CdSnS2 [Amm2] by r2SCAN+rVV10 => cell volume per atom 22.6 Å3/atom
B2Al4P5As [P3m1] by mTASK => calculated direct band gap 1.565 eV
rhombohedral VPbO$_2$ [R-3m], ε_[11-20] = +1%, uniaxial by SevenNet-l3i5 (machine-learned potential) => E$_{strained}$ − E$_{unstrained}$ 0.073 meV/atom, tension-positive uniaxial stress 0.237 GPa
cubic Ag$_3$NbS$_4$ [I-43m] by DFT-r2SCAN => heat of formation -0.45 eV per atom
orthorhombic NiAuIn [Imma] by DFT-PBEsol => density of electronic states g(E) within roughly 0.2 eV on either side of the Fermi level 0.472 states/eV per atom, isotropic shear modulus μ (Hill approximation) 50.04 GPa, Young's modulus E in the Hill approximation 131.6 GPa, polarization-averaged intraband plasma energy 3.208 eV, mean ρ$_0$ × λ over crystal directions 21.98 10⁻¹⁶ Ω m², Voigt-Reuss-Hill Poisson ratio ν$_{VRH}$ 0.315
K2BaMnBr6 [P-3m1] by SCAN+rVV10 => total magnetic moment per atom 0.50 μB per atom
rock salt tantalum monocarbide [Fm-3m] by RPA@r2SCAN => heat of formation -0.72 eV per atom; vs experimental value: formation enthalpy -146.4 kJ/mol (single crystal, 298 K)
KCaI2Br [P1] by DFT (LDA) (remark: doubtful: it includes the strain energy of another functional's geometry) => heat of formation -1.97 eV per atom
monoclinic ordered In$_2$S$_{0.5}$Se$_{0.5}$ [C2/m], +2% biaxial strain in (001), no Poisson relaxation by PET-OMAD-S (machine-learned potential) => lowest ω$_{opt}$(Γ) (< 0 if imaginary) 37.40 1/cm
alpha-quartz silicon dioxide [P3$_2$21], (0001) in-plane biaxial strain of +2% by non-SCC DFTB (tight binding) => E$_{strained}$ − E$_{unstrained}$ 2.236 meV/atom, direction-averaged in-plane stress σ$_{ip}$ (positive for tension) 1.401 GPa
CsCl-type iron monosilicide, pressurized to 6 GPa by DFT-PBEsol => cell volume per atom 10.0 Å3/atom
tetragonal ZrSn$_2$CuN [P4/mmm] by r2SCAN+SOC => calculated band gap 0.00 eV